Within RPBE//r2SCAN+rVV10, the removal of one surface atom as SiCl2(g) on Si(111):Cl with one Cl on every top-layer Si atom, plus 3.5 adsorbed Cl per nm² (in-plane supercell area: 1.15 nm2) (remark: not checked against measurements; a rebuilt layer, which a real surface needn't reach; an upper bound) is found to have an E_removal (easiest site found, any ligands from the surface) of 0.99 eV.